Relaxed structures from a DFT study of Co(CH3N(CH2)CH2CH2N(CH3)CH3) adsorbed on Al/Co-terminated CoAl(110) precovered with 4.4 AlCl per nm²

They can include metastable forms and reference structures, such as a clean host or a free molecule. Learned potentials proposed many of the starting structures, and made any amorphous part.

A slab (Al36C6Cl4Co33H15N2), relaxed in rev-vdW-DF2 with the first 32 atoms held:
96
Lattice="9.8332 0 0 -3.2777 9.2708 0 0 0 25" pbc="T T F"
Al 0 0 6
Co 2.458 0 6
Al 4.917 0 6
Co 7.375 0 6
Co -0.819 2.318 6
Al 1.639 2.318 6
Co 4.097 2.318 6
Al 6.555 2.318 6
Al -1.639 4.635 6
Co 0.819 4.635 6
Al 3.278 4.635 6
Co 5.736 4.635 6
Co -2.458 6.953 6
Al 0 6.953 6
Co 2.458 6.953 6
Al 4.917 6.953 6
Co 0.819 1.159 8.007
Al 3.278 1.159 8.007
Co 5.736 1.159 8.007
Al 8.194 1.159 8.007
Al 0 3.477 8.007
Co 2.458 3.477 8.007
Al 4.917 3.477 8.007
Co 7.375 3.477 8.007
Co -0.819 5.794 8.007
Al 1.639 5.794 8.007
Co 4.097 5.794 8.007
Al 6.555 5.794 8.007
Al -1.639 8.112 8.007
Co 0.819 8.112 8.007
Al 3.278 8.112 8.007
Co 5.736 8.112 8.007
Co 2.452 0.003 9.991
Al 1.63 2.338 10.014
Co 4.085 2.326 9.99
Al 6.575 2.322 10.019
Co 9.005 2.331 10.036
Co 0.824 4.641 10.049
Al 3.269 4.637 10.038
Co 5.735 4.64 10.042
Al 8.19 4.628 10.045
Co -2.452 6.948 10.006
Co 2.471 6.926 10.02
Al 4.926 6.935 10.005
Al -0.002 6.966 9.99
Al -3.27 9.268 9.994
Al 1.64 9.264 9.986
Co 4.106 9.266 9.982
Co 5.734 1.128 11.948
Co 5.753 8.071 11.942
Al 3.275 1.145 11.971
Co 0.828 1.183 11.96
Al 4.906 3.417 11.969
Co -0.797 5.844 11.983
Co 0.825 8.133 11.968
Al 3.284 8.115 11.961
Al 8.224 1.072 12.067
Al -0.043 3.494 12.114
Co 2.45 3.483 12.143
Al 1.597 5.846 12.12
Co 4.134 5.777 12.14
Al 6.641 5.783 12.096
Al -1.643 8.146 12.129
Co 7.345 3.384 12.191
H 6.672 2.763 13.607
Al 4.941 0.02 13.818
Al 1.564 2.116 13.895
Co -1.285 4.785 13.909
Al 4.986 7.189 13.873
Al 3.368 4.581 13.97
C 7.054 3.713 14.254
H 8.539 1.375 14.487
H 6.145 4.202 14.644
H -0.43 7.722 14.798
H -2.183 7.578 15.113
N 7.943 3.257 15.281
C 8.157 1.809 15.421
H 1.071 6.057 15.477
C -1.183 7.334 15.491
N -1.023 5.865 15.595
H 7.214 1.314 15.697
Cl 4.984 7.721 15.946
Cl 4.945 0.061 15.958
Cl 1.655 1.687 15.989
Cl 3.757 4.433 16.074
C 0.331 5.585 16.136
H 8.909 1.625 16.195
H 0.521 4.506 16.18
H 6.791 5.752 16.157
C 7.753 5.373 16.524
H -1.05 7.803 16.482
C 7.752 3.865 16.614
H 6.805 3.515 17.067
H 0.438 6.023 17.146
H 8.578 3.503 17.243
H -1.925 5.811 17.529

A slab (Al36C6Cl4Co33H15N2, net moment 1 μB), relaxed in rev-vdW-DF2 with the first 32 atoms held:
96
Lattice="9.8332 0 0 -3.2777 9.2708 0 0 0 25" pbc="T T F"
Al 0 0 6
Co 2.458 0 6
Al 4.917 0 6
Co 7.375 0 6
Co -0.819 2.318 6
Al 1.639 2.318 6
Co 4.097 2.318 6
Al 6.555 2.318 6
Al -1.639 4.635 6
Co 0.819 4.635 6
Al 3.278 4.635 6
Co 5.736 4.635 6
Co -2.458 6.953 6
Al 0 6.953 6
Co 2.458 6.953 6
Al 4.917 6.953 6
Co 0.819 1.159 8.007
Al 3.278 1.159 8.007
Co 5.736 1.159 8.007
Al 8.194 1.159 8.007
Al 0 3.477 8.007
Co 2.458 3.477 8.007
Al 4.917 3.477 8.007
Co 7.375 3.477 8.007
Co -0.819 5.794 8.007
Al 1.639 5.794 8.007
Co 4.097 5.794 8.007
Al 6.555 5.794 8.007
Al -1.639 8.112 8.007
Co 0.819 8.112 8.007
Al 3.278 8.112 8.007
Co 5.736 8.112 8.007
Al 0 0 9.996
Co 7.384 0.001 9.989
Co -0.815 2.319 10.01
Al 1.633 2.332 10.015
Co 4.09 2.334 10.002
Al 6.574 2.32 10.005
Al -1.636 4.639 10.017
Co 0.833 4.633 10.035
Al 3.277 4.635 10.049
Co 5.727 4.643 10.031
Co 2.464 6.929 10.014
Al 4.92 6.939 10.017
Al -0.015 6.952 10.017
Co 7.369 6.954 10.011
Co -0.828 9.268 9.99
Al 1.638 9.267 9.991
Al 3.276 1.147 11.965
Co 5.744 1.144 11.951
Co 0.814 1.17 11.954
Al 4.975 3.416 12.035
Co 7.418 3.509 12.001
Co -0.851 5.761 12.005
Co 0.822 8.138 11.971
Al 3.277 8.123 11.965
Co 5.741 8.099 11.955
Al 8.199 1.145 12.133
Al -0.036 3.493 12.13
Co 2.453 3.475 12.141
Al 1.571 5.845 12.091
Co 4.107 5.785 12.145
Al 6.601 5.787 12.139
Al -1.64 8.123 12.135
Al 4.933 0.038 13.814
Al 1.554 2.084 13.888
Al 4.975 7.196 13.885
Al 3.328 4.593 13.973
Co 8.181 4.623 13.976
H 7.41 1.582 14.647
H 5.972 3.292 14.552
H -0.703 7.803 14.634
H 0.962 6.198 14.814
C 6.662 4.013 15
H -2.316 7.578 15.387
C -1.241 7.399 15.502
C 7.852 1.948 15.582
N 7.782 3.416 15.599
H 6.17 4.811 15.563
N -0.97 5.952 15.601
H 8.892 1.617 15.663
H 0.731 4.686 15.747
C 0.49 5.754 15.703
Cl 4.904 0.112 15.946
Cl 1.539 1.655 15.985
Cl 4.959 7.663 15.974
Cl 3.513 4.478 16.103
H 7.271 1.543 16.426
H -0.887 7.922 16.408
H 0.897 6.253 16.603
C -1.605 5.468 16.85
C 8.249 3.96 16.89
H 7.2 5.856 16.882
H -0.572 3.564 17.065
H 7.596 3.584 17.698
H -1.076 5.881 17.73

A slab (Al36C6Cl4Co33H15N2, net moment 0.8 μB), relaxed in rev-vdW-DF2 with the first 32 atoms held:
96
Lattice="9.8332 0 0 -3.2777 9.2708 0 0 0 25" pbc="T T F"
Al 0 0 6
Co 2.458 0 6
Al 4.917 0 6
Co 7.375 0 6
Co -0.819 2.318 6
Al 1.639 2.318 6
Co 4.097 2.318 6
Al 6.555 2.318 6
Al -1.639 4.635 6
Co 0.819 4.635 6
Al 3.278 4.635 6
Co 5.736 4.635 6
Co -2.458 6.953 6
Al 0 6.953 6
Co 2.458 6.953 6
Al 4.917 6.953 6
Co 0.819 1.159 8.007
Al 3.278 1.159 8.007
Co 5.736 1.159 8.007
Al 8.194 1.159 8.007
Al 0 3.477 8.007
Co 2.458 3.477 8.007
Al 4.917 3.477 8.007
Co 7.375 3.477 8.007
Co -0.819 5.794 8.007
Al 1.639 5.794 8.007
Co 4.097 5.794 8.007
Al 6.555 5.794 8.007
Al -1.639 8.112 8.007
Co 0.819 8.112 8.007
Al 3.278 8.112 8.007
Co 5.736 8.112 8.007
Co 7.35 0.002 10.023
Al 1.635 2.337 10.017
Co 4.102 2.317 10.03
Al 6.542 2.32 10.007
Co 9.008 2.323 9.989
Co 0.833 4.628 10.032
Al 3.276 4.637 10.045
Co 5.736 4.645 10.001
Al 8.189 4.64 9.996
Co -2.457 6.948 9.995
Al 0.017 6.95 10.012
Co 2.455 6.962 10.039
Al 4.923 6.95 10.004
Co -0.809 9.26 9.987
Al 1.645 9.263 10.034
Al 6.55 9.268 9.992
Al 3.225 1.131 11.944
Co 0.797 1.145 11.956
Al 8.201 1.161 11.977
Al 4.898 3.542 12.045
Co 7.339 3.478 11.953
Co -0.808 5.803 11.957
Co 4.13 5.816 12.014
Al -1.636 8.096 11.982
Co 5.758 8.121 11.975
Co 5.709 1.182 12.139
Al -0.08 3.479 12.085
Al 1.66 5.762 12.079
Co 0.832 8.105 12.136
Al 3.338 8.086 12.109
Co 2.405 3.442 12.173
Al 6.584 5.804 12.161
H 2.154 2.545 13.566
Al -3.243 9.269 13.824
Al 6.743 2.462 13.88
Al -0.087 6.747 13.899
Al 4.761 0.107 13.961
Co 3.108 5.152 13.964
C 2.885 3.304 14.186
H 3.779 2.735 14.487
H 0.183 3.713 14.624
H 5.806 6.311 14.917
H 4.083 8.013 14.935
N 2.186 3.828 15.309
C 0.768 3.528 15.535
H 5.537 4.74 15.723
N 3.853 6.049 15.68
H 0.649 2.478 15.845
C 5.317 5.812 15.763
C 3.605 7.502 15.782
H 2.522 7.675 15.786
Cl 4.2 0.556 15.99
Cl 7.174 2.561 15.975
Cl -0.475 6.647 16.004
Cl -3.108 9.192 15.957
H 0.376 4.192 16.312
H 3.93 3.397 16.431
C 2.973 3.924 16.558
H 5.718 6.229 16.705
H 4.027 7.91 16.719
C 3.172 5.397 16.841
H 2.189 5.878 16.963
H 2.434 3.431 17.382
H 3.76 5.564 17.761

A slab (Al36C6Cl4Co33H15N2, net moment 0.9 μB), relaxed in rev-vdW-DF2 with the first 32 atoms held:
96
Lattice="9.8332 0 0 -3.2777 9.2708 0 0 0 25" pbc="T T F"
Al 0 0 6
Co 2.458 0 6
Al 4.917 0 6
Co 7.375 0 6
Co -0.819 2.318 6
Al 1.639 2.318 6
Co 4.097 2.318 6
Al 6.555 2.318 6
Al -1.639 4.635 6
Co 0.819 4.635 6
Al 3.278 4.635 6
Co 5.736 4.635 6
Co -2.458 6.953 6
Al 0 6.953 6
Co 2.458 6.953 6
Al 4.917 6.953 6
Co 0.819 1.159 8.007
Al 3.278 1.159 8.007
Co 5.736 1.159 8.007
Al 8.194 1.159 8.007
Al 0 3.477 8.007
Co 2.458 3.477 8.007
Al 4.917 3.477 8.007
Co 7.375 3.477 8.007
Co -0.819 5.794 8.007
Al 1.639 5.794 8.007
Co 4.097 5.794 8.007
Al 6.555 5.794 8.007
Al -1.639 8.112 8.007
Co 0.819 8.112 8.007
Al 3.278 8.112 8.007
Co 5.736 8.112 8.007
Co 7.35 0.002 10.023
Al 1.636 2.338 10.018
Co 4.103 2.317 10.03
Al 6.542 2.32 10.007
Co 9.009 2.324 9.989
Co 0.833 4.628 10.032
Al 3.276 4.637 10.045
Co 5.736 4.645 10.001
Al 8.189 4.64 9.996
Co -2.457 6.948 9.996
Al 0.016 6.951 10.013
Co 2.455 6.963 10.038
Al 4.923 6.951 10.005
Co -0.809 9.26 9.987
Al 1.645 9.263 10.034
Al 6.55 9.268 9.992
Al 3.222 1.134 11.945
Co 0.797 1.147 11.953
Al 8.2 1.162 11.976
Al 4.9 3.543 12.043
Co 7.341 3.479 11.954
Co -0.808 5.803 11.957
Co 4.13 5.817 12.014
Al -1.636 8.097 11.983
Co 5.758 8.123 11.976
Co 5.709 1.183 12.139
Al -0.078 3.479 12.088
Al 1.659 5.764 12.077
Co 0.831 8.107 12.136
Al 3.338 8.087 12.11
Co 2.41 3.447 12.174
Al 6.584 5.804 12.161
H 2.178 2.557 13.583
Al 0.037 0.006 13.823
Al 6.742 2.465 13.88
Al -0.085 6.745 13.9
Al 4.757 0.11 13.962
Co 3.103 5.171 13.967
C 2.9 3.32 14.194
H 3.802 2.764 14.492
H 0.201 3.704 14.637
H 5.798 6.351 14.907
H 4.066 8.043 14.933
N 2.203 3.844 15.319
C 0.787 3.535 15.551
H 5.542 4.777 15.709
N 3.851 6.078 15.68
C 5.317 5.848 15.755
C 3.597 7.529 15.784
H 2.513 7.697 15.796
H 0.677 2.488 15.872
Cl 4.177 0.57 15.983
Cl 7.158 2.578 15.978
Cl -0.486 6.651 16.002
Cl -3.114 9.21 15.957
H 0.39 4.206 16.32
H 3.954 3.429 16.436
C 2.993 3.949 16.566
H 5.721 6.263 16.696
H 4.024 7.941 16.717
C 3.18 5.423 16.845
H 2.195 5.896 16.97
H 2.46 3.452 17.391
H 3.771 5.597 17.763

A slab (Al36C6Cl4Co33H15N2), relaxed in rev-vdW-DF2 with the first 32 atoms held:
96
Lattice="9.8332 0 0 -3.2777 9.2708 0 0 0 25" pbc="T T F"
Al 0 0 6
Co 2.458 0 6
Al 4.917 0 6
Co 7.375 0 6
Co -0.819 2.318 6
Al 1.639 2.318 6
Co 4.097 2.318 6
Al 6.555 2.318 6
Al -1.639 4.635 6
Co 0.819 4.635 6
Al 3.278 4.635 6
Co 5.736 4.635 6
Co -2.458 6.953 6
Al 0 6.953 6
Co 2.458 6.953 6
Al 4.917 6.953 6
Co 0.819 1.159 8.007
Al 3.278 1.159 8.007
Co 5.736 1.159 8.007
Al 8.194 1.159 8.007
Al 0 3.477 8.007
Co 2.458 3.477 8.007
Al 4.917 3.477 8.007
Co 7.375 3.477 8.007
Co -0.819 5.794 8.007
Al 1.639 5.794 8.007
Co 4.097 5.794 8.007
Al 6.555 5.794 8.007
Al -1.639 8.112 8.007
Co 0.819 8.112 8.007
Al 3.278 8.112 8.007
Co 5.736 8.112 8.007
Al 0.007 0.031 10.047
Al 4.913 0.014 10.035
Co 7.373 0.005 10.013
Co -0.808 2.313 10.006
Al 1.644 2.302 10.038
Co 4.093 2.33 10.003
Al 6.545 2.302 10.021
Al -1.632 4.636 10.006
Co 0.817 4.631 9.984
Al 3.292 4.63 10.021
Co 5.724 4.627 10.023
Co -2.455 6.955 9.996
Al -0.011 6.951 10.013
Co 2.463 6.96 9.994
Al 4.906 6.959 9.998
Co -0.824 9.265 10.005
Co 7.412 3.473 11.948
Al 1.639 5.788 11.934
Co 5.688 8.11 11.948
Al 3.31 1.114 12.048
Co 5.738 1.189 12.002
Al 0.048 3.453 12.027
Co 2.466 3.493 11.985
Al 6.556 5.804 11.974
Co 0.752 8.06 12.006
Al 8.207 1.164 12.131
Co -0.821 5.768 12.098
Co 4.11 5.842 12.066
Al -1.703 8.117 12.053
Al 3.183 8.154 12.076
Co 0.86 1.183 12.178
Al 4.982 3.465 12.2
Al 8.036 4.52 13.869
Al 3.194 4.696 13.901
Al 5.033 7.121 13.874
Al 0.15 6.922 13.972
Co 3.444 2.408 14.058
C 1.131 0.859 14.182
H -1.576 9.211 14.365
H 0.423 3.4 14.521
H 0.126 0.666 14.602
H 5.744 0.421 14.854
H 6.48 2.039 15.016
N 1.773 1.894 15.08
C 0.743 2.878 15.434
Cl 2.001 5.953 15.41
C 5.835 1.304 15.502
H 0.447 9.22 15.611
N 4.484 1.878 15.71
Cl -0.968 7.21 15.813
H -0.124 2.359 15.875
Cl 7.706 4.201 15.961
Cl 5.173 7.383 15.988
H 1.122 3.622 16.141
H 5.227 3.796 16.216
C 3.636 0.809 16.282
C 2.204 1.266 16.379
H 6.275 1.008 16.474
H 1.537 0.426 16.626
C 4.574 3.029 16.642
H 3.582 3.462 16.82
H 2.095 2.02 17.171
H 4.015 0.494 17.275
H 5.001 2.698 17.609

A slab (Al36C6Cl4Co33H15N2, net moment 0.3 μB), relaxed in rev-vdW-DF2 with the first 32 atoms held:
96
Lattice="9.8332 0 0 -3.2777 9.2708 0 0 0 25" pbc="T T F"
Al 0 0 6
Co 2.458 0 6
Al 4.917 0 6
Co 7.375 0 6
Co -0.819 2.318 6
Al 1.639 2.318 6
Co 4.097 2.318 6
Al 6.555 2.318 6
Al -1.639 4.635 6
Co 0.819 4.635 6
Al 3.278 4.635 6
Co 5.736 4.635 6
Co -2.458 6.953 6
Al 0 6.953 6
Co 2.458 6.953 6
Al 4.917 6.953 6
Co 0.819 1.159 8.007
Al 3.278 1.159 8.007
Co 5.736 1.159 8.007
Al 8.194 1.159 8.007
Al 0 3.477 8.007
Co 2.458 3.477 8.007
Al 4.917 3.477 8.007
Co 7.375 3.477 8.007
Co -0.819 5.794 8.007
Al 1.639 5.794 8.007
Co 4.097 5.794 8.007
Al 6.555 5.794 8.007
Al -1.639 8.112 8.007
Co 0.819 8.112 8.007
Al 3.278 8.112 8.007
Co 5.736 8.112 8.007
Co 2.44 0.017 10.025
Al 4.908 0.004 10.007
Co 7.373 0.004 10.02
Co -0.811 2.302 10.035
Co 4.088 2.31 9.988
Al 6.567 2.303 10.023
Al -1.62 4.634 10.009
Co 0.83 4.64 9.999
Al 3.272 4.644 10.002
Co 5.743 4.631 9.981
Al 4.918 6.942 9.997
Al -0.015 6.953 10.002
Co 2.461 6.95 10.004
Co 7.365 6.965 9.988
Al 0.007 0.018 10.062
Al 1.612 2.324 10.069
Al 4.93 3.471 11.94
Co -0.817 5.822 11.939
Al 3.209 1.237 12.041
Co 7.387 3.461 11.99
Co 2.491 3.58 11.998
Al 6.617 5.727 12.012
Co 5.721 8.033 11.964
Co 0.786 8.146 11.961
Al 3.277 8.09 12.002
Co 5.69 1.134 12.065
Al 8.191 1.079 12.138
Al 0.028 3.533 12.09
Co 4.122 5.78 12.055
Al 1.607 5.867 12.084
Al -1.65 8.111 12.1
Co 0.75 1.175 12.238
Al 6.552 2.395 13.893
Al 5.07 6.933 13.865
Al 1.552 9.101 13.873
Co 8.931 2.538 14.04
Al 3.355 4.538 13.951
C 1.284 0.723 14.145
H 2.312 1.033 14.407
H -2.06 8.926 14.421
H 0.224 5.183 14.742
H -1.54 5.45 14.704
N 0.373 1.47 15.057
H 1.716 3.046 15.144
Cl 4.813 3.132 15.318
C -0.697 5.138 15.33
H 5.594 9.147 15.256
Cl 2.614 5.573 15.723
N -0.937 3.75 15.804
Cl 5.847 6.614 15.848
C 9.426 0.553 15.91
C 1.15 2.438 15.865
Cl 1.645 8.982 16.012
H 6.879 4.285 16.153
H -0.6 5.824 16.194
H 8.702 1.097 16.526
H 1.872 1.909 16.516
H -3.01 9.234 16.556
C 0.205 3.292 16.665
C 7.7 3.796 16.677
H 7.399 2.782 16.976
H 0.732 4.161 17.087
H -0.208 2.716 17.504
H 7.924 4.387 17.584

A slab (Al36Cl4Co32), relaxed in rev-vdW-DF2 with the first 32 atoms held:
72
Lattice="9.8332 0 0 -3.2777 9.2708 0 0 0 25" pbc="T T F"
Al 0 0 6
Co 2.458 0 6
Al 4.917 0 6
Co 7.375 0 6
Co -0.819 2.318 6
Al 1.639 2.318 6
Co 4.097 2.318 6
Al 6.555 2.318 6
Al -1.639 4.635 6
Co 0.819 4.635 6
Al 3.278 4.635 6
Co 5.736 4.635 6
Co -2.458 6.953 6
Al 0 6.953 6
Co 2.458 6.953 6
Al 4.917 6.953 6
Co 0.819 1.159 8.007
Al 3.278 1.159 8.007
Co 5.736 1.159 8.007
Al 8.194 1.159 8.007
Al 0 3.477 8.007
Co 2.458 3.477 8.007
Al 4.917 3.477 8.007
Co 7.375 3.477 8.007
Co -0.819 5.794 8.007
Al 1.639 5.794 8.007
Co 4.097 5.794 8.007
Al 6.555 5.794 8.007
Al -1.639 8.112 8.007
Co 0.819 8.112 8.007
Al 3.278 8.112 8.007
Co 5.736 8.112 8.007
Al 0 0 10.001
Co 2.448 0.003 9.995
Al 4.917 0 10.006
Co -0.813 2.309 9.997
Al 1.635 2.334 10.017
Co 4.088 2.337 10.013
Al 6.567 2.312 10.007
Al -1.639 4.636 10.009
Co 0.844 4.634 10.017
Co 5.712 4.637 10.017
Co 2.468 6.934 10.014
Al 4.92 6.936 10.017
Al -0.012 6.959 10.007
Co 7.369 6.962 9.997
Co 4.107 9.268 9.995
Al 3.278 4.636 10.066
Co 0.804 1.181 11.946
Co 7.374 3.443 11.93
Co -0.819 5.828 11.931
Co 5.751 8.09 11.946
Co 5.741 1.138 11.973
Al 3.265 1.157 11.993
Co 0.814 8.133 11.974
Al 3.289 8.115 11.992
Al 4.968 3.416 12.099
Al -0.066 3.519 12.06
Al 6.621 5.753 12.062
Al 1.588 5.854 12.103
Al 8.196 1.13 12.204
Co 2.432 3.481 12.155
Co 4.123 5.79 12.155
Al -1.64 8.141 12.204
Al 4.915 0.002 13.857
Al 1.454 2.107 13.92
Al 5.095 7.168 13.919
Al 3.284 4.63 14.003
Cl 4.895 0.016 15.953
Cl 1.137 1.746 15.958
Cl 5.369 7.556 15.959
Cl 3.315 4.606 16.099
